According to r2SCAN, Cu diffusion along the coincidence interface of Ru(0001) with Si-terminated 3C-SiC(111) (matched at 4:3 surface cells, rotated by 30°, SiC strained by 1.4% and 1.4%) (remark: this method missed its lab check; an idealized interface; metastable, as the host can rebuild around the defect) has an energy of the Cu interstitial or interstitialcy above the most stable state of Cu there of 2.91 eV.